DFT results

| Compound | Symmetry | System | Theory | Remark | Result |
|---|---|---|---|---|---|
| Ni3MnFe2B6 | Amm2 | - | SevenNet-0 (machine-learned potential) | without LO-TO splitting | highest Γ-point phonon frequency 744 cm^-1 |
| ordered Ga0.75Al0.25N | Pm | (001) in-plane biaxial strain of -1% | GGA-PBEsol | - | a-axis length 5.090 angstrom; length of lattice vector b 3.133 angstrom; cell length c 5.511 angstrom; density 5.520 g/cm3; avg. NN distance r_NN 1.911 angstrom; d_min(Ga–first shell) 1.927 angstrom |